{"formula": "first intermediate in the aqueous cleavage of the Ge-Ge bond of Ge(OH)3-GeH3 (a cluster model of germanium) by acid hydrolysis with H3O⁺", "case": "3 further explicit waters, etchant at 1 mol/L, associative path; at this point: adduct", "xc": "B3LYP-D4/C-PCM", "d(Ge–Ge) for the bond to the leaving group [angstrom]": 2.439}